DFT results

Within PET-OMAD-S (machine-learned potential), KNa5Sb2 (space group P3m1) is found to have a Voigt–Reuss–Hill shear modulus of 11.04 GPa, a Young's modulus (Voigt–Reuss–Hill average) of 27.44 GPa, a maximum zone-centre phonon frequency ω_max of the modelled cell of 183.4 cm^-1, an enthalpy of mixing ΔH_mix from the P63/mmc end members Na3Sb and K3Sb of 4.101 meV per atom, a Poisson's ratio (Hill) of 0.242 and a longitudinal acoustic velocity (polycrystalline average) of 3.487 km s⁻¹. Within GFN1-xTB (tight binding), ordered Si0.625Ge0.375 (space group #215) is found to have a Voigt–Reuss–Hill shear modulus of 40.80 GPa, a Young's modulus (Voigt–Reuss–Hill average) of 104.4 GPa, a mixing energy relative to Si and Ge in the Fd-3m structure of -67.08 meV per atom, a Poisson's ratio (Hill) of 0.280, a Vickers hardness (empirical model) of 6.161 GPa and a longitudinal acoustic velocity (polycrystalline average) of 6.401 km s⁻¹. Mg4Cd2P2ICl5 (space group I4/mmm) was studied in PET-OMat-S (machine-learned potential), where its Voigt–Reuss–Hill shear modulus equals 27.29 GPa, its Young's modulus (Voigt–Reuss–Hill average) equals 68.73 GPa, its maximum zone-centre phonon frequency ω_max of the modelled cell equals 326.3 cm^-1 and its enthalpy of mixing ΔH_mix from the P4/mmm end members Mg2CdPCl3 and Mg2CdPI3 equals 1.889 meV per atom. Within SevenNet-l3i5 (machine-learned potential), ordered Ta0.5Nb0.5B2 (space group #71) is found to have a Voigt–Reuss–Hill shear modulus of 150.5 GPa, a Young's modulus (Voigt–Reuss–Hill average) of 386.1 GPa, a maximum zone-centre phonon frequency ω_max of the modelled cell of 779.9 cm^-1, an enthalpy of mixing ΔH_mix from the P6/mmm end members TaB2 and NbB2 of -2.222 meV per atom, a Poisson's ratio (Hill) of 0.283 and a longitudinal acoustic velocity (polycrystalline average) of 7.266 km s⁻¹. Within MACE-MPA-0+D3(BJ) (machine-learned potential), WCu2S2Se2 (space group #42) is found to have a Voigt–Reuss–Hill shear modulus of 22.21 GPa, a Young's modulus (Voigt–Reuss–Hill average) of 52.99 GPa and a Poisson's ratio (Hill) of 0.193. Within DFT (PBEsol), NaLiNb2O6 (space group R3) is found to have a Voigt–Reuss–Hill shear modulus of 38.52 GPa, a Young's modulus (Voigt–Reuss–Hill average) of 100.1 GPa, an elastic tensor component C11 of 209.7 GPa, an elastic tensor component C12 of 108.9 GPa, an elastic tensor component C13 of 25.62 GPa and an elastic tensor component C33 of 100.2 GPa. ordered In0.5Ga0.5Se0.5Te0.5 (space group #160) was studied in PET-OMat-S+D3(BJ) (machine-learned potential), where its Voigt–Reuss–Hill shear modulus equals 15.55 GPa, its Young's modulus (Voigt–Reuss–Hill average) equals 38.81 GPa, its elastic tensor component C11 equals 60.52 GPa, its elastic tensor component C12 equals 20.21 GPa, its elastic tensor component C13 equals 10.71 GPa and its elastic tensor component C33 equals 36.83 GPa. Within MACE-MPA-0 (machine-learned potential), Ti2NbAl3 (space group P-3m1) is found to have a Voigt–Reuss–Hill shear modulus of 42.92 GPa, a Young's modulus (Voigt–Reuss–Hill average) of 115.4 GPa, an elastic tensor component C11 of 198.2 GPa, an elastic tensor component C12 of 123.5 GPa, an elastic tensor component C13 of 43.40 GPa and an elastic tensor component C33 of 292.0 GPa. Within PET-MAD-S 1.6 (machine-learned potential), GaIn3AsN3 (space group #6) is found to have a Voigt–Reuss–Hill shear modulus of 41.21 GPa, a Young's modulus (Voigt–Reuss–Hill average) of 109.8 GPa, a maximum zone-centre phonon frequency ω_max of the modelled cell of 593.8 cm^-1 and an enthalpy of mixing ΔH_mix from the Pm end members In3GaN4 and In3GaAs4 of 209.7 meV per atom. Al6Ag3Nb4Si3 (space group #25) was studied in PET-OMat-S (machine-learned potential), where its Voigt–Reuss–Hill shear modulus equals 68.06 GPa, its Young's modulus (Voigt–Reuss–Hill average) equals 172.6 GPa and its maximum zone-centre phonon frequency ω_max of the modelled cell equals 408.6 cm^-1. AlInO3 (space group #155) was studied in SevenNet-l3i5+D3(BJ) (machine-learned potential), where its Voigt–Reuss–Hill shear modulus equals 87.33 GPa, its Young's modulus (Voigt–Reuss–Hill average) equals 228.2 GPa, its elastic tensor component C11 equals 346.7 GPa, its elastic tensor component C12 equals 172.1 GPa, its elastic tensor component C13 equals 118.5 GPa and its elastic tensor component C33 equals 282.6 GPa. Within PET-OMat-S (machine-learned potential), AlSc2N3 (space group #71) is found to have a Voigt–Reuss–Hill shear modulus of 146.5 GPa and a Young's modulus (Voigt–Reuss–Hill average) of 356.3 GPa. Co3TiHf2Ge2Si (space group #6) was studied in MACE-MPA-0 (machine-learned potential), where its Voigt–Reuss–Hill shear modulus equals 79.61 GPa, its Young's modulus (Voigt–Reuss–Hill average) equals 207.2 GPa, its maximum zone-centre phonon frequency ω_max of the modelled cell equals 377.0 cm^-1 and its enthalpy of mixing ΔH_mix from the P3 end members Ti3Co3Ge2Si and Hf3Co3Ge2Si equals 1.307 meV per atom. Within MACE-MPA-0+D3(BJ) (machine-learned potential), ordered HfSi0.5Ge0.5O4 (space group #2) is found to have a Voigt–Reuss–Hill shear modulus of 115.3 GPa, a Young's modulus (Voigt–Reuss–Hill average) of 293.4 GPa, a maximum zone-centre phonon frequency ω_max of the modelled cell of 818.9 cm^-1, an enthalpy of mixing ΔH_mix from the C2/m end members Hf3GeO8 and Si3GeO8 of 55.71 meV per atom, a Poisson's ratio (Hill) of 0.273 and a longitudinal acoustic velocity (polycrystalline average) of 6.879 km s⁻¹. Within PET-OMAD-S (machine-learned potential), Ga2PAs (space group C2) is found to have a Voigt–Reuss–Hill shear modulus of 40.59 GPa, a Young's modulus (Voigt–Reuss–Hill average) of 102.4 GPa, a Poisson's ratio (Hill) of 0.261, a longitudinal acoustic velocity (polycrystalline average) of 5.133 km s⁻¹, a transverse wave speed c_T in a polycrystalline solid of 2.918 km s⁻¹ and a Debye temperature Θ_D from the average sound velocity of 348.1 K. ZnCd3S4 (space group P-43m) was studied in Stillinger-Weber (force field), where its Voigt–Reuss–Hill shear modulus equals 38.56 GPa, its Young's modulus (Voigt–Reuss–Hill average) equals 96.48 GPa, its enthalpy of mixing ΔH_mix from the F-43m end members CdS and ZnS equals 16.88 meV per atom, its Poisson's ratio (Hill) equals 0.251, its longitudinal acoustic velocity (polycrystalline average) equals 4.978 km s⁻¹ and its transverse wave speed c_T in a polycrystalline solid equals 2.870 km s⁻¹. zinc-blende SiGe (space group F-43m) was studied in DFT (PBEsol), where its Voigt–Reuss–Hill shear modulus equals 57.68 GPa, its Young's modulus (Voigt–Reuss–Hill average) equals 140.0 GPa, its elastic tensor component C11 equals 138.8 GPa, its elastic tensor component C12 equals 52.71 GPa, its elastic tensor component C44 equals 70.16 GPa and its Poisson's ratio (Hill) equals 0.213. Within DFT (PBE), ordered CsCd0.5Hg0.5F3 (space group #225) is found to have a Voigt–Reuss–Hill shear modulus of 18.72 GPa, a Young's modulus (Voigt–Reuss–Hill average) of 50.10 GPa, a maximum zone-centre phonon frequency ω_max of the modelled cell of 422.2 cm^-1 and an enthalpy of mixing ΔH_mix from the Pm-3m end members CsHgF3 and CsCdF3 of 0.343 meV per atom. Within SevenNet-l3i5 (machine-learned potential), AgLaF4 (space group #166) is found to have a Voigt–Reuss–Hill shear modulus of 15.35 GPa, a Young's modulus (Voigt–Reuss–Hill average) of 42.21 GPa, an elastic tensor component C11 of 108.0 GPa, an elastic tensor component C12 of 51.48 GPa, an elastic tensor component C13 of 36.18 GPa and an elastic tensor component C33 of 66.01 GPa. Within PET-OMAD-S (machine-learned potential), Zr4AgZn (space group #65) is found to have a Voigt–Reuss–Hill shear modulus of 25.78 GPa, a Young's modulus (Voigt–Reuss–Hill average) of 71.01 GPa, a maximum zone-centre phonon frequency ω_max of the modelled cell of 197.8 cm^-1, an enthalpy of mixing ΔH_mix from the I4/mmm end members ZnZr2 and AgZr2 of 9.635 meV per atom, a Poisson's ratio (Hill) of 0.377 and a longitudinal acoustic velocity (polycrystalline average) of 4.207 km s⁻¹. Within SevenNet-0 (machine-learned potential), Ni2PtCo2Fe5 (space group #99) is found to have a Voigt–Reuss–Hill shear modulus of 52.07 GPa, a Young's modulus (Voigt–Reuss–Hill average) of 138.1 GPa, an elastic tensor component C11 of 207.7 GPa, an elastic tensor component C12 of 68.32 GPa, an elastic tensor component C13 of 116.2 GPa and an elastic tensor component C33 of 175.7 GPa. Within SevenNet-0 (machine-learned potential), barium tellurate (BaTeO4) (space group #88) is found to have a Voigt–Reuss–Hill shear modulus of 19.56 GPa, a Young's modulus (Voigt–Reuss–Hill average) of 52.14 GPa, an elastic tensor component C11 of 80.66 GPa, an elastic tensor component C12 of 48.30 GPa, an elastic tensor component C13 of 37.40 GPa and an elastic tensor component C33 of 66.47 GPa. CoAl3 (space group #221) was studied in EAM (force field), where its Voigt–Reuss–Hill shear modulus equals 45.98 GPa, its Young's modulus (Voigt–Reuss–Hill average) equals 119.8 GPa, its maximum zone-centre phonon frequency ω_max of the modelled cell equals 309.2 cm^-1, its mixing energy relative to Al and Co in the Fm-3m structure equals -13.18 meV per atom, its Poisson's ratio (Hill) equals 0.303 and its longitudinal acoustic velocity (polycrystalline average) equals 6.522 km s⁻¹. Within PET-OMat-S (machine-learned potential), L10 PdNi is found to have a Voigt–Reuss–Hill shear modulus of 65.63 GPa, a Young's modulus (Voigt–Reuss–Hill average) of 175.0 GPa, a Poisson's ratio (Hill) of 0.334, a longitudinal acoustic velocity (polycrystalline average) of 5.024 km s⁻¹, a transverse wave speed c_T in a polycrystalline solid of 2.511 km s⁻¹ and a Debye temperature Θ_D from the average sound velocity of 355.1 K. ordered Sr0.5Ca0.5Br2 (space group #166) was studied in MACE-MPA-0 (machine-learned potential), where its Voigt–Reuss–Hill shear modulus equals 7.77 GPa, its Young's modulus (Voigt–Reuss–Hill average) equals 21.48 GPa, its elastic tensor component C11 equals 41.10 GPa, its elastic tensor component C12 equals 21.40 GPa, its elastic tensor component C13 equals 28.38 GPa and its elastic tensor component C33 equals 35.09 GPa. YScIn2N4 (space group C2/m) was studied in DFT (PBE), where its Voigt–Reuss–Hill shear modulus equals 86.67 GPa, its Young's modulus (Voigt–Reuss–Hill average) equals 221.3 GPa, its Poisson's ratio (Hill) equals 0.277, its longitudinal acoustic velocity (polycrystalline average) equals 6.494 km s⁻¹ and its transverse wave speed c_T in a polycrystalline solid equals 3.609 km s⁻¹. ordered Mg0.2Zn0.8S0.6Se0.4 (space group #160) was studied in PET-OMat-S+D3(BJ) (machine-learned potential), where its Voigt–Reuss–Hill shear modulus equals 26.48 GPa, its Young's modulus (Voigt–Reuss–Hill average) equals 70.07 GPa, its elastic tensor component C11 equals 104.4 GPa, its elastic tensor component C12 equals 51.49 GPa, its elastic tensor component C13 equals 40.81 GPa and its elastic tensor component C33 equals 119.8 GPa. TaNbP2O10 (space group P4mm) was studied in MACE-MPA-0 (machine-learned potential), where its Voigt–Reuss–Hill shear modulus equals 59.59 GPa, its Young's modulus (Voigt–Reuss–Hill average) equals 149.5 GPa, its maximum zone-centre phonon frequency ω_max of the modelled cell equals 1111 cm^-1, its enthalpy of mixing ΔH_mix from the P4/nmm end members TaPO5 and NbPO5 equals 2.645 meV per atom, its Poisson's ratio (Hill) equals 0.254 and its longitudinal acoustic velocity (polycrystalline average) equals 6.202 km s⁻¹. ordered Na0.5Li0.5Ta0.5Nb0.5O3 (space group #5) was studied in SevenNet-l3i5 (machine-learned potential), where its Voigt–Reuss–Hill shear modulus equals 21.37 GPa, its Young's modulus (Voigt–Reuss–Hill average) equals 57.80 GPa, its maximum zone-centre phonon frequency ω_max of the modelled cell equals 727.6 cm^-1, its Poisson's ratio (Hill) equals 0.352, its longitudinal acoustic velocity (polycrystalline average) equals 4.362 km s⁻¹ and its transverse wave speed c_T in a polycrystalline solid equals 2.083 km s⁻¹. Within MACE-MPA-0 (machine-learned potential), Al4Ag3 (space group #12) is found to have a Voigt–Reuss–Hill shear modulus of 26.46 GPa and a Young's modulus (Voigt–Reuss–Hill average) of 71.72 GPa. Within MACE-MPA-0 (machine-learned potential), SrCa2PbO (space group P4/mmm) is found to have a Voigt–Reuss–Hill shear modulus of 36.57 GPa, a Young's modulus (Voigt–Reuss–Hill average) of 88.19 GPa, a maximum zone-centre phonon frequency ω_max of the modelled cell of 260.8 cm^-1, a Poisson's ratio (Hill) of 0.206, a longitudinal acoustic velocity (polycrystalline average) of 4.369 km s⁻¹ and a transverse wave speed c_T in a polycrystalline solid of 2.659 km s⁻¹. BiSbSTe2 (space group #160) was studied in PET-OMAD-S+D3(BJ) (machine-learned potential), where its Voigt–Reuss–Hill shear modulus equals 21.80 GPa, its Young's modulus (Voigt–Reuss–Hill average) equals 56.68 GPa, its elastic tensor component C11 equals 80.48 GPa, its elastic tensor component C12 equals 30.74 GPa, its elastic tensor component C13 equals 37.31 GPa and its elastic tensor component C33 equals 56.69 GPa.